DFT results

Sr2SbPSe6, sheet
functional: DFT-PBEsol
remark: doubtful: the cell and its end members may not have kept one structure
E_mix (reference: SrSbSe3 and SrPSe3 sheets of the same type): 10.72 meV per atom